InNaS₂ [R-3m] / HSE06+D3 / magnetic moment per atom: 0.00 μ_B/atom
Li2PdSn [F-43m] / r2SCAN meta-GGA / magnetic moment per atom: 0.00 μ_B/atom
CaThC3 [Cmcm] / r2SCAN meta-GGA / magnetic moment per atom: 0.00 μ_B/atom
Y2Zr2O6ClF [R-3m] / r2SCAN+rVV10 / magnetic moment per atom: 0.00 μ_B/atom
ZnTi₂Sb₃ [Fmm2] / r2SCAN meta-GGA (remark: the magnetic order is undecided) / magnetic moment per atom: 0.00 μ_B/atom
Ni12In6TaTe12 [P21] / r2SCAN+rVV10 / magnetic moment per atom: 0.00 μ_B/atom
Be₃Sc₂C₃ [P6₃/mcm] / r2SCAN meta-GGA / magnetic moment per atom: 0.00 μ_B/atom
Ca2IrO4 [P-62m] / r2SCAN meta-GGA (remark: the magnetic order is undecided) / magnetic moment per atom: 0.05 μ_B/atom
Lu3Y2Ge3 [P63/mcm] / r2SCAN meta-GGA / magnetic moment per atom: 0.00 μ_B/atom
AlCd₂CuTe₄ [I-4] / r2SCAN+rVV10 / magnetic moment per atom: 0.00 μ_B/atom
SnZnCs₂Se₄ [P4₂/mcm] / r2SCAN+rVV10 / magnetic moment per atom: 0.00 μ_B/atom
Au [R-3m] / r2SCAN+rVV10 / magnetic moment per atom: 0.00 μ_B/atom
rock-salt VC [Fm-3m] / r2SCAN meta-GGA / magnetic moment per atom: 0.00 μ_B/atom
ordered Cs₀.₅RbNa₀.₅WS₄ [P-3m1] / HSE06+D3 / magnetic moment per atom: 0.00 μ_B/atom
CuNi₁₁B₁₂ [Cm] / r2SCAN meta-GGA / magnetic moment per atom: 0.00 μ_B/atom
Be₃MgPo₂Te₂ [Pmm2] / r2SCAN+rVV10 / magnetic moment per atom: 0.00 μ_B/atom
BiPd₂ [I4/mmm] / r2SCAN meta-GGA / magnetic moment per atom: 0.00 μ_B/atom
Sr₃P₂ [C2/m] / r2SCAN meta-GGA / magnetic moment per atom: 0.00 μ_B/atom
Ga₂MgCaLi₂N₄ [Pc] / HSEsol / magnetic moment per atom: 0.00 μ_B/atom
Bi₂InNi₅ [I4/mmm] / r2SCAN meta-GGA / magnetic moment per atom: 0.00 μ_B/atom
Zr₇Hf₈BiO₃₂ [Cmm2] / r2SCAN meta-GGA / magnetic moment per atom: 0.00 μ_B/atom
Al₄La₃SrO₁₂ [P4/mmm] / r2SCAN meta-GGA / magnetic moment per atom: 0.00 μ_B/atom
Zn2Ti3O8 [P4332] / r2SCAN meta-GGA / magnetic moment per atom: 0.00 μ_B/atom
NbTi₄N₅ [I4/m] / r2SCAN meta-GGA / magnetic moment per atom: 0.00 μ_B/atom
Th₅N₆ [Cmcm] / r2SCAN meta-GGA / magnetic moment per atom: 0.00 μ_B/atom
NiSi4B28As30 [R3m] / r2SCAN meta-GGA / magnetic moment per atom: 0.00 μ_B/atom
NaLiGeWN₄ [I-4] / r2SCAN meta-GGA / magnetic moment per atom: 0.00 μ_B/atom
Ni₁₁Zn₂O₁₃ [Immm] / HSE06 hybrid DFT / magnetic moment per atom: 0.00 μ_B/atom
CoNaP [P4/nmm] / r2SCAN meta-GGA (remark: the magnetic order is undecided) / magnetic moment per atom: 0.19 μ_B/atom
AuO₂ [Pnma] / r2SCAN+rVV10 / magnetic moment per atom: 0.00 μ_B/atom
Ir₂RuTi₂Ge₂ [R3m] / r2SCAN meta-GGA / magnetic moment per atom: 0.00 μ_B/atom
Ti₇AcRaRb₃₁O₃₂ [P1] / r2SCANh / magnetic moment per atom: 0.00 μ_B/atom